Calculated properties

When NiFe₆Mn [#123] is calculated with PBEsol, the V/N is 11 Å^3/atom. We ran PET-OMat-S (machine-learned potential) on TaV2W3 [Cmmm] and found that its V/N is 16 Å^3/atom. When ordered HfGe₀.₅Sn₀.₅ [#160] is calculated with PBE, the V/N is 22 Å^3/atom. We ran PBE+rVV10L on CoMnLi₂P₂ [#115] (-1% (001) biaxial strain) and found that its V/N is 13 Å^3/atom.